compound; space group; functional; calculated E_g (direct) [eV]
Na14Cd3Sb4O20; P1; HSE06 hybrid DFT; 3.54